bare Co(0001), ordered monolayer of the amine C4H11N (R-NH2 → RNH2*, R = butyl), 5.44 molecules per nm², 2 per cell | BEEF-vdW on rev-vdW-DF2 geometries (remark: not checked against measurements; uncertain by about 0.2 μB) | change in the ferromagnetic slab's spin moment on coating: -0.2 μB per molecule